Relaxed structures from a DFT study of Pt on Zr's site in ZrO2 (P21/c)

They can include metastable forms and reference structures, such as a clean host or a free molecule. Learned potentials proposed many of the starting structures, and made any amorphous part.

A periodic cell (O96PtZr47), relaxed in HSE06:
144
Lattice="-4.2917 -10.4497 -5.2508 4.2917 -10.4497 5.2508 -11.1685 5.2249 5.2802" pbc="T T T"
Zr -3.385 -10.292 -3.743
O -4.94 -9.102 -2.77
O -4.489 -6.557 -2.493
O -4.515 -11.768 -2.435
O -2.592 -4.303 -1.86
O -2.607 -14.783 -1.832
O -2.614 -9.564 -1.833
O -7.768 -9.536 -1.83
Zr -6.071 -10.668 -1.501
Zr -6.04 -5.43 -1.509
Zr -3.814 -13.289 -1.095
Zr -8.955 -8.052 -1.085
Zr -3.805 -8.071 -1.115
O -2.106 -17.401 -0.785
O -2.099 -12.177 -0.788
O -7.272 -12.149 -0.759
O -12.397 -6.94 -0.762
O -7.249 -6.922 -0.772
O -2.108 -6.93 -0.795
O -0.22 -19.82 -0.199
O -5.379 -14.405 -0.114
O -0.212 -14.431 -0.128
O -10.509 -9.179 -0.111
O -5.372 -9.17 -0.123
O -0.244 -9.181 -0.13
O -10.537 -3.961 -0.108
O -0.218 -3.992 -0.126
O -5.344 -3.923 -0.136
O -10.068 -6.495 0.143
O -4.922 -6.472 0.137
O -4.935 -11.721 0.159
O -3.007 -3.468 0.733
O -3.045 -13.967 0.797
O -8.185 -8.742 0.805
O -3.052 -8.727 0.792
O -13.385 -3.522 0.812
O -8.191 -3.519 0.797
Zr -1.357 -18.08 1.111
Zr -6.493 -12.843 1.121
Zr -1.343 -12.845 1.104
Zr -11.63 -7.632 1.119
Zr -6.48 -7.604 1.115
Zr -1.354 -7.595 1.1
Zr -11.663 -2.397 1.116
Zr -6.48 -2.387 1.1
Zr -1.29 -2.334 1.096
Zr -4.24 -15.454 1.541
Zr 0.905 -15.465 1.522
Zr -9.387 -10.234 1.539
Zr -4.246 -10.223 1.535
Zr 0.837 -10.203 1.496
Zr -9.395 -5.005 1.543
Zr -4.227 -4.957 1.503
Zr 0.909 -4.997 1.521
Zr -4.237 0.222 1.531
O -2.525 -16.58 1.847
O -2.534 -11.347 1.84
O -2.534 -6.093 1.827
O -7.687 -0.901 1.847
O -7.691 -11.361 1.864
O -12.8 -6.128 1.87
O -7.688 -6.129 1.862
O -2.534 -0.889 1.855
O -5.806 -14.336 2.516
O -0.634 -14.315 2.5
O -10.951 -9.13 2.523
O -5.807 -9.104 2.515
O -0.669 -9.09 2.497
O -10.961 -3.884 2.522
O -5.803 -3.876 2.5
O -0.636 -3.859 2.503
O -5.808 1.346 2.51
O -0.204 -11.769 2.741
O -5.364 -17.013 2.762
O -10.514 -11.837 2.763
O -5.361 -11.794 2.776
O -10.489 -6.582 2.778
O -5.353 -6.556 2.773
O -0.219 -6.554 2.757
O -10.517 -1.34 2.772
O -5.357 -1.338 2.756
O -8.638 -14.765 3.405
O -3.467 -14.77 3.421
O -8.625 -9.556 3.435
O -3.475 -9.543 3.421
O 1.613 -9.542 3.415
O -8.626 -4.322 3.428
O -3.462 -4.287 3.392
O -8.626 0.907 3.426
Zr -6.926 -15.905 3.746
Zr -12.072 -10.694 3.747
Zr -1.772 -10.669 3.738
Zr -12.078 -5.459 3.743
Zr -6.925 -5.451 3.745
Zr -1.774 -5.43 3.727
Zr -6.929 -0.205 3.735
Zr -6.929 -10.691 3.755
Zr -12.069 -0.224 3.754
Zr 0.556 -13.226 4.126
Zr -9.857 -13.337 4.189
Zr -4.676 -13.288 4.168
Zr -9.822 -8.071 4.171
Zr -4.675 -8.059 4.16
Zr 0.461 -8.034 4.169
Zr -9.838 -2.837 4.166
Zr -4.68 -2.826 4.16
Zr -9.855 2.42 4.218
O 2.298 -12.045 4.409
O -8.136 -12.179 4.486
O -2.97 -12.154 4.473
O -8.118 -6.936 4.502
O -2.971 -6.919 4.469
O -8.134 -1.707 4.478
O -1.102 -9.17 5.132
O -6.235 -3.962 5.14
O -6.244 -9.183 5.15
O -10.952 -11.772 5.405
O -5.798 -11.727 5.4
O -0.626 -11.706 5.372
O -10.943 -6.498 5.404
O -5.789 -6.514 5.428
O -0.635 -6.492 5.387
O -10.941 -1.287 5.406
O -5.799 -1.268 5.386
O -10.755 3.748 5.621
O -3.904 -8.74 6.043
O -9.073 -3.531 6.05
O -3.91 -3.526 6.045
O -9.055 -8.743 6.062
O 1.223 -8.718 6.052
O -8.999 1.644 6.053
Zr -7.381 -2.376 6.348
Zr -7.346 -7.65 6.382
Zr -2.2 -7.62 6.362
Zr -5.096 -10.226 6.804
Zr -5.102 -5.014 6.792
O -8.553 -11.351 7.108
O -8.587 -6.139 7.104
O -3.417 -6.141 7.109
O -8.566 -0.925 7.125
O -6.655 -9.084 7.779
O -6.77 -3.907 7.761
O -6.269 -6.494 8.11
Pt -7.863 -5.32 8.732

A periodic cell (O96PtZr47, charge -1, net moment 1 μB), relaxed in HSE06:
144
Lattice="-4.2917 -10.4497 -5.2508 4.2917 -10.4497 5.2508 -11.1685 5.2249 5.2802" pbc="T T T"
Zr -3.356 -10.207 -3.689
O -4.948 -9.109 -2.735
O -4.503 -11.802 -2.494
O -4.511 -6.574 -2.492
O -2.626 -14.768 -1.833
O -7.776 -9.565 -1.814
O -2.61 -9.548 -1.825
O -2.642 -4.345 -1.827
Zr -6.065 -10.679 -1.513
Zr -6.075 -5.452 -1.518
Zr -3.814 -13.282 -1.086
Zr -8.974 -8.062 -1.085
Zr -3.813 -8.053 -1.082
O -2.109 -17.386 -0.784
O -7.258 -12.171 -0.784
O -2.114 -12.153 -0.786
O -7.249 -6.96 -0.796
O -12.398 -6.946 -0.781
O -2.102 -6.949 -0.782
O -0.238 -19.542 -0.087
O -5.378 -14.41 -0.118
O -0.24 -14.399 -0.125
O -10.541 -9.182 -0.103
O -5.379 -9.184 -0.11
O -0.215 -9.181 -0.126
O -10.525 -3.958 -0.103
O -5.396 -3.965 -0.117
O -0.238 -3.943 -0.123
O -4.933 -11.721 0.135
O -10.074 -6.498 0.143
O -4.924 -6.498 0.124
O -3.055 -13.951 0.803
O -8.207 -8.725 0.81
O -3.045 -8.738 0.805
O -13.361 -3.514 0.803
O -8.209 -3.491 0.821
O -3.059 -3.521 0.793
Zr -1.348 -18.034 1.125
Zr -6.516 -12.85 1.109
Zr -1.335 -12.835 1.096
Zr -11.657 -7.615 1.114
Zr -6.493 -7.619 1.109
Zr -1.315 -7.632 1.11
Zr -11.648 -2.394 1.124
Zr -6.497 -2.381 1.12
Zr -1.349 -2.435 1.136
Zr -4.26 -15.444 1.536
Zr 0.918 -15.449 1.513
Zr 1.004 -10.271 1.541
Zr -9.408 -10.224 1.549
Zr -4.245 -10.232 1.539
Zr -9.402 -5.004 1.542
Zr -4.244 -5.019 1.538
Zr 0.926 -4.991 1.513
Zr -4.249 0.221 1.543
O -2.542 -16.543 1.839
O -7.688 -11.343 1.843
O -2.532 -11.344 1.84
O -7.673 -6.098 1.813
O -2.527 -6.131 1.838
O -7.69 -0.883 1.841
O -12.846 -6.12 1.871
O -2.559 -0.931 1.855
O -5.802 -14.32 2.517
O -0.672 -14.341 2.503
O -10.965 -9.083 2.526
O -5.811 -9.106 2.513
O -0.635 -9.105 2.525
O -10.972 -3.884 2.522
O -5.803 -3.884 2.505
O -0.664 -3.889 2.506
O -5.813 1.346 2.522
O -0.208 -11.818 2.748
O -5.347 -6.575 2.731
O -5.333 -17.021 2.767
O -5.357 -11.786 2.77
O -10.502 -11.722 2.792
O -10.508 -6.555 2.769
O -0.199 -6.567 2.755
O -10.514 -1.353 2.775
O -5.371 -1.342 2.764
O -8.604 -14.785 3.449
O -3.488 -14.778 3.44
O -8.633 -9.564 3.429
O -3.477 -9.559 3.428
O -8.649 -4.345 3.449
O -3.475 -4.336 3.418
O -8.647 0.906 3.43
O 1.637 -9.612 3.485
Zr -6.917 -15.9 3.736
Zr -6.921 -10.669 3.742
Zr -1.756 -10.662 3.725
Zr -6.919 -5.454 3.73
Zr -1.77 -5.459 3.733
Zr -6.937 -0.218 3.741
Zr -12.077 -10.662 3.763
Zr -12.053 -5.446 3.768
Zr -12.075 -0.219 3.756
Zr -9.814 -13.287 4.123
Zr 0.422 -13.318 4.142
Zr -9.859 2.431 4.108
Zr -4.675 -13.275 4.17
Zr -9.813 -8.059 4.174
Zr -4.681 -8.056 4.161
Zr 0.469 -8.056 4.168
Zr -4.681 -2.851 4.174
Zr -9.825 -2.835 4.181
O 2.186 -12.257 4.428
Pt 3.116 -10.603 4.354
O -8.083 -6.993 4.403
O -8.111 -12.172 4.468
O -2.956 -12.166 4.469
O -2.954 -6.956 4.458
O -8.118 -1.714 4.461
O -6.222 -9.195 5.137
O -1.091 -9.188 5.146
O -6.255 -3.956 5.121
O -5.779 -6.478 5.314
O -10.947 -11.712 5.41
O -5.793 -11.725 5.4
O -0.627 -11.727 5.381
O -10.948 -6.501 5.391
O -0.633 -6.495 5.384
O -10.94 -1.261 5.404
O -5.783 -1.266 5.393
O -10.952 3.978 5.405
O -9.059 -8.769 6.046
O -3.905 -3.518 6.04
O -3.913 -8.725 6.058
O 1.226 -8.71 6.082
O -9.065 -3.473 6.092
O -9.082 1.743 6.069
Zr -7.332 -7.585 6.382
Zr -2.209 -7.608 6.368
Zr -7.333 -2.386 6.381
Zr -5.119 -10.219 6.795
Zr -5.155 -5.035 6.825
O -8.564 -6.167 6.938
O -8.561 -11.369 7.118
O -3.337 -6.081 7.076
O -8.539 -0.874 7.109
O -6.532 -3.746 7.713
O -6.717 -9.155 7.778
O -6.001 -6.702 7.852

A periodic cell (O96PtZr47, charge -2), relaxed in HSE06:
144
Lattice="-4.2917 -10.4497 -5.2508 4.2917 -10.4497 5.2508 -11.1685 5.2249 5.2802" pbc="T T T"
Zr -3.396 -10.276 -3.789
O -4.947 -9.129 -2.79
O -4.498 -6.6 -2.505
O -4.516 -11.776 -2.438
O -2.621 -9.566 -1.851
O -2.62 -14.746 -1.85
O -7.775 -9.547 -1.833
O -2.661 -4.424 -1.82
Zr -6.065 -10.681 -1.518
Zr -6.048 -5.456 -1.527
Zr -3.827 -13.277 -1.103
Zr -8.961 -8.064 -1.087
Zr -3.81 -8.088 -1.123
O -2.111 -17.382 -0.792
O -7.262 -12.157 -0.778
O -2.107 -12.162 -0.78
O -12.394 -6.954 -0.778
O -2.097 -6.972 -0.796
O -7.254 -6.942 -0.781
O -0.184 -19.683 -0.224
O -5.372 -14.403 -0.12
O -0.218 -14.4 -0.124
O -10.521 -9.178 -0.105
O -5.38 -9.187 -0.133
O -0.223 -9.189 -0.121
O -10.521 -3.961 -0.099
O -5.425 -3.985 -0.109
O -0.221 -4.015 -0.122
O -4.923 -6.519 0.125
O -4.936 -11.723 0.16
O -10.067 -6.499 0.151
O -3.043 -13.967 0.794
O -3.054 -8.756 0.784
O -8.188 -8.737 0.801
O -13.347 -3.524 0.808
O -8.208 -3.503 0.815
O -3.104 -3.571 0.865
Zr -1.329 -18.098 1.074
Zr -6.499 -12.845 1.114
Zr -1.334 -12.846 1.114
Zr -11.65 -7.617 1.117
Zr -6.493 -7.621 1.108
Zr -1.351 -7.618 1.106
Zr -11.653 -2.399 1.119
Zr -6.489 -2.398 1.113
Zr -1.368 -2.386 1.059
Zr -4.231 -15.456 1.535
Zr 0.91 -15.465 1.525
Zr -4.247 -10.234 1.537
Zr 0.887 -10.209 1.534
Zr -4.274 -5.028 1.532
Zr 0.902 -4.989 1.515
Zr -4.241 0.219 1.528
Zr -9.41 -10.217 1.565
Zr -9.4 -5.005 1.552
O -2.524 -16.585 1.829
O -2.552 -11.362 1.848
O -2.551 -6.153 1.849
O -7.686 -6.124 1.845
O -7.688 -0.881 1.832
O -2.553 -0.897 1.847
O -7.701 -11.357 1.863
O -12.809 -6.118 1.864
O -0.666 -14.357 2.482
O -5.791 -14.331 2.515
O -5.809 -9.114 2.51
O -0.707 -9.108 2.497
O -10.955 -9.048 2.533
O -10.961 -3.871 2.531
O -5.818 -3.888 2.503
O -0.664 -3.893 2.507
O -5.815 1.341 2.514
O -5.331 -17.029 2.763
O -5.364 -11.793 2.78
O -0.228 -11.798 2.755
O -10.507 -11.611 2.828
O -5.372 -6.586 2.775
O -0.214 -6.567 2.752
O -10.489 -6.539 2.791
O -10.51 -1.334 2.778
O -5.368 -1.346 2.758
O -3.475 -14.787 3.429
O -3.488 -9.561 3.433
O -8.602 -9.511 3.432
O 1.579 -9.516 3.422
O -3.495 -4.354 3.433
O -8.631 -4.326 3.433
O -8.643 0.915 3.43
O -8.569 -14.793 3.463
Zr -6.911 -15.908 3.749
Zr -1.767 -10.682 3.737
Zr -1.775 -5.439 3.727
Zr -6.937 -0.194 3.726
Zr -12.085 -10.652 3.771
Zr -6.919 -10.67 3.752
Zr -12.084 -5.452 3.752
Zr -6.922 -5.45 3.751
Zr -12.083 -0.235 3.761
Zr -9.815 -13.28 4.143
Zr -4.675 -13.288 4.169
Zr 0.503 -13.298 4.189
Zr -4.677 -8.064 4.176
Zr -9.822 -8.046 4.185
Zr 0.458 -8.045 4.162
Zr -9.831 -2.837 4.175
Zr -4.676 -2.85 4.153
Zr -9.889 2.465 4.204
O -8.126 -1.702 4.442
O 2.165 -12.411 4.517
O -8.112 -12.152 4.486
O -2.968 -12.174 4.469
O -8.122 -6.925 4.506
O -2.965 -6.949 4.471
O -1.103 -9.185 5.138
O -6.228 -3.97 5.08
O -6.24 -9.183 5.156
O -10.945 -11.733 5.413
O -5.785 -11.721 5.402
O -0.646 -11.724 5.388
O -10.948 -6.496 5.414
O -5.788 -6.503 5.407
O -0.645 -6.484 5.386
O -10.942 -1.299 5.41
O -5.787 -1.253 5.387
O -10.793 3.766 5.6
O -3.847 -3.549 6.001
O -9.021 1.668 6.049
O -9.057 -8.744 6.076
O -3.912 -8.728 6.061
O 1.222 -8.718 6.055
O -9.042 -3.517 6.056
Zr -7.354 -2.326 6.344
Zr -7.35 -7.596 6.412
Zr -2.198 -7.614 6.367
Zr -5.11 -10.215 6.816
Zr -5.086 -4.99 6.802
O -8.539 -11.353 7.101
O -8.617 -6.17 7.103
O -3.361 -6.122 7.102
O -8.563 -0.892 7.124
O -6.251 -3.491 7.551
O -6.684 -9.068 7.793
O -6.196 -6.468 8.045
Pt -7.829 -5.211 8.673

A periodic cell (O96PtZr47, charge -2), relaxed in HSE06:
144
Lattice="-4.2917 -10.4497 -5.2508 4.2917 -10.4497 5.2508 -11.1685 5.2249 5.2802" pbc="T T T"
Zr -3.378 -10.199 -3.712
O -4.965 -9.115 -2.729
O -4.519 -11.784 -2.49
O -4.507 -6.59 -2.497
O -2.631 -14.761 -1.828
O -7.785 -9.566 -1.798
O -2.618 -9.549 -1.83
O -2.67 -4.418 -1.807
Zr -6.07 -10.684 -1.506
Zr -6.064 -5.45 -1.521
Zr -3.824 -13.271 -1.096
Zr -8.974 -8.061 -1.079
Zr -3.813 -8.061 -1.081
O -2.103 -17.391 -0.789
O -7.265 -12.169 -0.761
O -2.116 -12.146 -0.785
O -12.388 -6.952 -0.785
O -7.245 -6.959 -0.795
O -2.092 -6.973 -0.783
O -0.173 -19.47 -0.082
O -5.378 -14.403 -0.122
O -0.244 -14.382 -0.127
O -10.537 -9.182 -0.097
O -5.381 -9.186 -0.102
O -0.217 -9.18 -0.116
O -10.514 -3.96 -0.101
O -5.406 -3.975 -0.11
O -0.23 -3.964 -0.123
O -4.935 -11.72 0.142
O -4.919 -6.505 0.123
O -10.07 -6.496 0.151
O -3.059 -13.941 0.802
O -8.207 -8.719 0.823
O -3.046 -8.743 0.812
O -13.319 -3.527 0.808
O -8.209 -3.487 0.831
O -3.073 -3.537 0.809
Zr -1.332 -18.048 1.115
Zr -6.516 -12.851 1.116
Zr -1.329 -12.832 1.097
Zr -11.665 -7.607 1.119
Zr -6.49 -7.619 1.111
Zr -1.31 -7.64 1.117
Zr -11.642 -2.396 1.126
Zr -6.488 -2.385 1.12
Zr -1.379 -2.402 1.088
Zr 0.92 -15.45 1.515
Zr -4.247 -15.442 1.534
Zr -4.244 -10.234 1.547
Zr -4.249 -5.024 1.537
Zr 0.915 -4.981 1.515
Zr 1.03 -10.278 1.589
Zr -9.411 -10.221 1.558
Zr -9.4 -5.002 1.55
Zr -4.251 0.225 1.551
O -2.525 -16.526 1.83
O -2.533 -11.344 1.847
O -7.668 -6.09 1.812
O -2.526 -6.135 1.838
O -7.687 -0.881 1.842
O -7.689 -11.342 1.852
O -12.842 -6.114 1.872
O -2.614 -0.966 1.902
O -5.795 -14.321 2.519
O -0.668 -14.342 2.497
O -10.963 -9.072 2.531
O -5.809 -9.107 2.518
O -0.645 -9.101 2.538
O -10.964 -3.883 2.532
O -5.804 -3.887 2.509
O -0.668 -3.874 2.498
O -5.818 1.346 2.53
O -0.208 -11.818 2.75
O -5.347 -6.58 2.732
O -5.326 -17.022 2.772
O -5.357 -11.788 2.776
O -10.505 -11.708 2.797
O -0.196 -6.566 2.758
O -10.505 -6.549 2.778
O -10.506 -1.357 2.785
O -5.379 -1.346 2.772
O -8.594 -14.788 3.448
O -3.484 -14.78 3.445
O -8.639 -9.568 3.443
O -3.478 -9.564 3.437
O -3.48 -4.343 3.426
O -8.649 0.903 3.437
O -8.649 -4.351 3.467
O 1.601 -9.66 3.574
Zr -6.914 -15.901 3.737
Zr -1.747 -10.664 3.732
Zr -6.917 -5.456 3.736
Zr -1.764 -5.454 3.729
Zr -6.939 -0.218 3.746
Zr -12.079 -10.654 3.768
Zr -6.923 -10.67 3.752
Zr -12.058 -5.44 3.771
Zr -12.076 -0.228 3.761
Zr -9.815 -13.291 4.124
Zr 0.459 -13.32 4.145
Zr -9.871 2.439 4.115
Zr -4.671 -13.275 4.175
Zr -4.677 -8.057 4.166
Zr 0.476 -8.069 4.176
Zr -9.814 -8.049 4.181
Zr -4.68 -2.854 4.177
Zr -9.828 -2.838 4.197
O 2.209 -12.376 4.371
O -8.066 -7.014 4.388
O -8.1 -12.167 4.477
O -2.953 -12.168 4.472
Pt 3.094 -10.627 4.532
O -2.951 -6.957 4.457
O -8.116 -1.719 4.465
O -6.22 -9.194 5.145
O -6.253 -3.956 5.117
O -1.1 -9.188 5.155
O -5.772 -6.478 5.312
O -10.943 -11.677 5.409
O -5.781 -11.722 5.404
O -0.626 -11.726 5.385
O -10.945 -6.493 5.401
O -0.636 -6.485 5.387
O -10.939 -1.268 5.411
O -5.782 -1.263 5.4
O -10.89 3.949 5.434
O -3.9 -3.523 6.043
O -9.066 -8.75 6.068
O -3.913 -8.721 6.064
O 1.199 -8.672 6.124
O -9.078 -3.452 6.127
O -9.075 1.74 6.071
Zr -7.324 -7.584 6.388
Zr -2.203 -7.605 6.37
Zr -7.334 -2.376 6.391
Zr -5.116 -10.218 6.804
Zr -5.158 -5.033 6.83
O -8.528 -6.128 6.881
O -8.548 -11.366 7.111
O -3.329 -6.079 7.076
O -8.536 -0.858 7.112
O -6.502 -3.721 7.692
O -6.721 -9.157 7.784
O -5.986 -6.71 7.845

A periodic cell (O96PtZr47, charge -3, net moment 1 μB), relaxed in HSE06:
144
Lattice="-4.2917 -10.4497 -5.2508 4.2917 -10.4497 5.2508 -11.1685 5.2249 5.2802" pbc="T T T"
Zr -3.412 -10.229 -3.764
O -4.97 -9.123 -2.692
O -4.493 -6.591 -2.488
O -4.523 -11.778 -2.442
O -2.606 -14.709 -1.87
O -7.767 -9.531 -1.851
O -2.609 -9.527 -1.858
O -2.643 -4.367 -1.817
Zr -6.071 -10.668 -1.503
Zr -6.062 -5.459 -1.517
Zr -3.824 -13.276 -1.093
Zr -8.975 -8.073 -1.086
Zr -3.815 -8.075 -1.088
O -7.29 -12.138 -0.76
O -2.133 -12.125 -0.767
O -12.401 -6.936 -0.775
O -7.272 -6.94 -0.757
O -2.114 -6.938 -0.767
O -2.16 -17.204 -0.644
O -0.237 -9.137 -0.153
O -5.381 -14.393 -0.125
O -0.232 -14.352 -0.133
O -10.527 -9.2 -0.113
O -5.385 -9.183 -0.091
O -10.501 -3.959 -0.126
O -5.389 -3.959 -0.118
O -0.228 -3.985 -0.114
O -0.152 -19.49 0.018
O -10.077 -6.514 0.138
O -4.935 -6.503 0.133
O -4.95 -11.718 0.157
O -3.039 -13.973 0.787
O -8.199 -8.771 0.795
O -3.043 -8.753 0.796
O -13.259 -3.591 0.78
O -8.181 -3.519 0.766
O -3.058 -3.546 0.818
Zr -1.283 -18.059 1.111
Zr -6.518 -12.847 1.116
Zr -1.335 -12.828 1.106
Zr -11.667 -7.612 1.115
Zr -6.505 -7.626 1.114
Zr -1.335 -7.616 1.105
Zr -11.661 -2.388 1.101
Zr -6.502 -2.376 1.121
Zr -1.308 -2.374 1.108
Zr -4.229 -15.458 1.537
Zr 0.921 -15.434 1.521
Zr 0.961 -10.162 1.489
Zr -9.396 -5.002 1.512
Zr -4.249 -4.999 1.53
Zr 0.919 -4.982 1.507
Zr -4.234 0.232 1.512
Zr -9.437 -10.251 1.56
Zr -4.256 -10.231 1.553
O -2.575 -11.359 1.85
O -7.705 -6.154 1.845
O -2.553 -6.141 1.849
O -2.559 -16.592 1.91
O -7.714 -11.359 1.875
O -12.83 -6.135 1.883
O -7.721 -0.903 1.858
O -2.551 -0.907 1.857
O -0.665 -14.369 2.49
O -5.783 -14.323 2.504
O -10.957 -9.073 2.521
O -5.821 -9.105 2.531
O -0.655 -9.145 2.505
O -10.954 -3.88 2.5
O -5.809 -3.876 2.498
O -0.657 -3.883 2.509
O -5.808 1.347 2.501
O -0.287 -11.86 2.742
O -0.23 -6.555 2.748
O -5.329 -17.024 2.767
O -5.376 -11.78 2.775
O -10.533 -11.718 2.835
O -5.372 -6.571 2.752
O -10.495 -6.542 2.777
O -10.522 -1.325 2.756
O -5.386 -1.33 2.783
O 1.934 -8.706 2.889
O -8.586 -4.273 3.303
O -8.576 -14.778 3.436
O -3.465 -14.756 3.424
O -8.624 -9.517 3.433
O -3.478 -9.542 3.425
O -3.488 -4.324 3.426
O -8.654 0.936 3.413
Zr -6.917 -15.905 3.732
Zr -1.75 -10.664 3.726
Zr -12.084 -5.443 3.745
Zr -6.925 -5.439 3.731
Zr -1.781 -5.441 3.733
Zr -6.941 -10.67 3.761
Zr -12.081 -10.641 3.78
Zr -12.074 -0.223 3.763
Zr -6.972 -0.218 3.756
Pt 2.194 -10.459 3.854
Zr 0.528 -8.017 4.137
Zr -9.826 -2.845 4.106
Zr -9.86 -13.334 4.165
Zr -4.667 -13.273 4.155
Zr 0.477 -13.301 4.169
Zr -4.692 -8.053 4.174
Zr -9.819 -8.032 4.182
Zr -4.701 -2.839 4.185
Zr -9.905 2.49 4.162
O 2.224 -12.336 4.512
O -8.139 -12.147 4.49
O -2.973 -12.138 4.482
O -8.147 -6.881 4.513
O -2.971 -6.94 4.463
O -8.165 -1.671 4.489
O -1.073 -9.175 5.127
O -6.235 -3.972 5.106
O -6.246 -9.173 5.161
O -5.796 -6.489 5.338
O -10.93 -11.659 5.422
O -5.792 -11.713 5.391
O -0.647 -11.73 5.401
O -10.963 -6.458 5.39
O -0.647 -6.474 5.381
O -10.935 -1.286 5.406
O -5.837 -1.303 5.441
O -10.812 3.83 5.569
O -8.95 -3.691 5.772
O -3.903 -8.734 6.044
O 1.281 -8.739 6.017
O -3.884 -3.531 6.03
O -9.019 1.67 6.039
O -9.058 -8.744 6.063
Zr -7.349 -7.55 6.437
Zr -2.193 -7.61 6.356
Zr -7.435 -2.444 6.43
Zr -5.131 -10.194 6.812
Zr -5.136 -5.026 6.824
O -8.571 -11.378 7.129
O -8.65 -6.176 7.124
O -3.335 -6.101 7.082
O -8.575 -0.903 7.139
O -6.472 -3.74 7.686
O -6.74 -9.127 7.791
O -6.035 -6.666 7.876

A periodic cell (O96PtZr47, charge -4), relaxed in HSE06:
144
Lattice="-4.2917 -10.4497 -5.2508 4.2917 -10.4497 5.2508 -11.1685 5.2249 5.2802" pbc="T T T"
Zr -3.462 -10.299 -3.802
O -5.023 -9.118 -2.683
O -4.529 -11.753 -2.451
O -4.507 -6.589 -2.499
O -2.637 -9.558 -1.881
O -2.594 -14.736 -1.85
O -7.789 -9.572 -1.786
O -2.629 -4.356 -1.838
Zr -6.083 -10.696 -1.487
Zr -6.054 -5.439 -1.523
Zr -3.826 -13.276 -1.111
Zr -8.962 -8.067 -1.093
Zr -3.823 -8.093 -1.118
O -2.137 -12.131 -0.783
O -12.332 -6.993 -0.805
O -7.237 -6.955 -0.803
O -2.109 -6.967 -0.801
O -2.125 -17.358 -0.735
O -7.303 -12.149 -0.689
O -5.388 -14.374 -0.126
O -0.248 -14.368 -0.13
O -10.487 -9.201 -0.114
O -5.393 -9.181 -0.084
O -0.216 -9.178 -0.139
O -10.504 -3.973 -0.108
O -5.401 -3.952 -0.119
O -0.223 -4.014 -0.14
O -0.126 -19.386 0.022
O -10.049 -6.508 0.149
O -4.918 -6.489 0.119
O -4.949 -11.72 0.155
O -3.056 -13.944 0.786
O -3.063 -8.757 0.777
O -8.189 -8.719 0.822
O -13.27 -3.593 0.766
O -3.032 -3.572 0.771
O -8.202 -3.494 0.819
Zr -1.295 -2.297 1.025
Zr -1.368 -18.078 1.134
Zr -6.523 -12.855 1.129
Zr -1.327 -12.819 1.092
Zr -11.661 -7.63 1.108
Zr -6.477 -7.614 1.105
Zr -1.336 -7.641 1.1
Zr -11.669 -2.418 1.119
Zr -6.489 -2.376 1.119
Zr -4.238 -15.433 1.533
Zr 0.91 -15.441 1.507
Zr -4.256 -10.233 1.543
Zr -9.396 -5.01 1.541
Zr -4.228 -4.994 1.515
Zr 0.928 -4.989 1.507
Zr -4.197 0.215 1.543
Zr -9.4 -10.222 1.558
Zr 1.017 -10.235 1.569
O -2.511 -16.483 1.843
O -2.562 -11.363 1.845
O -7.659 -6.093 1.806
O -2.536 -6.141 1.841
O -7.7 -0.898 1.832
O -7.694 -11.348 1.875
O -12.797 -6.143 1.871
O -2.696 -1.07 2.035
O -5.791 -14.329 2.521
O -0.659 -14.33 2.494
O -10.941 -9.079 2.53
O -5.82 -9.104 2.52
O -0.787 -9.103 2.487
O -10.951 -3.886 2.522
O -5.796 -3.885 2.5
O -0.623 -3.869 2.507
O -5.81 1.336 2.506
O -5.345 -6.579 2.736
O -5.318 -17.024 2.766
O -5.366 -11.79 2.78
O -0.218 -11.794 2.75
O -10.494 -11.705 2.804
O -0.209 -6.559 2.756
O -10.474 -6.548 2.777
O -10.512 -1.355 2.777
O -5.402 -1.351 2.784
O 1.56 -9.393 3.319
O -8.582 -14.799 3.443
O -3.481 -14.769 3.449
O -8.624 -9.555 3.439
O -3.504 -9.568 3.43
O -8.621 -4.335 3.424
O -3.472 -4.319 3.417
O -8.626 0.892 3.386
Zr -6.903 -15.918 3.738
Zr -1.755 -10.654 3.719
Zr -6.908 -5.456 3.727
Zr -12.081 -5.445 3.737
Zr -1.765 -5.427 3.72
Zr -6.939 -0.213 3.74
Zr -12.075 -10.674 3.782
Zr -6.92 -10.664 3.758
Zr -12.072 -0.238 3.754
Zr -9.801 -13.296 4.137
Zr 0.446 -8.032 4.148
Zr -9.851 2.424 4.135
Zr -4.671 -13.273 4.179
Zr 0.487 -13.301 4.168
Zr -4.676 -8.051 4.165
Zr -9.818 -8.042 4.177
Zr -9.822 -2.844 4.176
Zr -4.681 -2.846 4.184
O -8.071 -6.991 4.397
O -2.955 -6.948 4.448
O -8.105 -12.165 4.473
O -2.968 -12.159 4.471
O 2.113 -12.202 4.489
O -8.122 -1.696 4.472
Pt 2.907 -10.419 4.889
O -6.217 -9.192 5.142
O -1.103 -9.182 5.116
O -6.243 -3.964 5.113
O -5.777 -6.481 5.324
O -5.792 -11.73 5.4
O -0.647 -11.716 5.393
O -10.941 -11.647 5.405
O -10.968 -6.504 5.376
O -0.676 -6.428 5.384
O -10.935 -1.297 5.41
O -5.789 -1.278 5.419
O -10.527 3.562 5.656
O -9.056 -8.769 6.043
O -3.902 -8.725 6.047
O -9.023 -3.511 6.015
O -8.905 1.52 6.004
O -3.898 -3.544 6.051
O 1.06 -8.531 6.208
Zr -7.338 -7.573 6.406
Zr -2.188 -7.611 6.36
Zr -7.338 -2.387 6.395
Zr -5.12 -10.217 6.796
Zr -5.159 -5.045 6.846
O -8.587 -6.179 6.911
O -8.568 -11.385 7.106
O -3.332 -6.099 7.079
O -8.572 -0.96 7.176
O -6.497 -3.724 7.707
O -6.726 -9.165 7.767
O -6.005 -6.701 7.869
